Crystal, Space group, Theory, Result
Al₆Ni₅Fe, Cmmm, DFT-r2SCAN, mean Bader effective charge Q_B of Fe -2.03 e; mean Bader effective charge Q_B of Ni -1.83 e; mean Bader effective charge Q_B of Al 1.86 e
Al₆Co₅Cr, Cmmm, DFT-r2SCAN, mean Bader effective charge Q_B of Cr -0.41 e; mean Bader effective charge Q_B of Co -2.12 e; mean Bader effective charge Q_B of Al 1.84 e